crystal  system  method  electron affinity [eV]
SnSSe  two-dimensional (2D) nanosheet, biaxial in-plane strain ε = +3%  PBE+D3(BJ)  5.4